When diffusion of interstitial Au in AlTiN2 (I41/amd) (an ordered alloy) is calculated with RPBE on r2SCAN geometries (remark: not checked against measurements), the migration barrier Em (∥ [100]) is 1.65 eV, the barrier to long-range 3D migration is 1.96 eV and the E_sol of Au at the highest saddle point (μ_Au = E_bulk) is 12.78 eV.